r²SCAN+rVV10 shifted to the HSE06 gap gives Cs2CuPuBr6 (space group C2/m) a refractive index at 589 nm (nearly perpendicular to the bc plane) of 1.81, a refractive index at 589 nm (along b) of 1.82 and a refractive index at 589 nm (at 6° from c) of 1.89.